First-principles data

## In5Al3P4Sb4 (R3m)
PET-OMat-S (machine-learned potential) results
bulk modulus K: 50 GPa